[B3LYP-D4/C-PCM] the first transition state in the aqueous cleavage of the Si-O bond of Si(GeH3)3-OH (a cluster model of SiGe) by HF2⁻, 3 further explicit waters, etchant at 1 mol/L, associative path; at this point: Si-F forms and 2 H transfers: Si–O_LG distance (LG: leaving group) = 1.716 Å, modulus of the imaginary frequency ωi = 195 cm⁻¹, d(Si–F) of the forming bond = 2.603 Å, ∠(incoming group···central atom–leaving group) = 173 degrees
[B3LYP-D4/C-PCM] the first intermediate in the aqueous cleavage of the Si-O bond of SiF3-OAl(OH)2(H2O) (a cluster model of a silicate of Al) by water, 3 further explicit waters, in pure water, associative path; at this point: adduct: Si–O_LG distance (LG: leaving group) = 1.616 Å
[B3LYP-D4/C-PCM] first transition state in the aqueous cleavage of the Si-O bond of Si(C6H5)(OH)2-OSiH3 (a cluster model of a low-k film or a silane's monolayer) by OH⁻, 3 further explicit waters, etchant at 1 mol/L, associative path; at this point: Si-O forms: Si–O_LG distance (LG: leaving group) = 1.681 Å, modulus of the imaginary frequency ωi = 171 cm⁻¹, d(Si–O) of the forming bond = 2.404 Å, ∠(incoming group···central atom–leaving group) = 175 degrees
[B3LYP-D4/C-PCM] first transition state (TS1) in the aqueous reaction of H2O with Si(OSiH₃)(OH)₂-OSiH₃ (SiO₂ model cluster, Si-O bond cleavage), 4 further explicit waters, in pure water, associative path; at this point: Si-O forms: Si–O_LG distance (LG: leaving group) = 1.644 Å, modulus of the imaginary frequency ωi = 112 cm⁻¹, d(Si–O) of the forming bond = 2.284 Å, ∠(incoming group···central atom–leaving group) = 79 degrees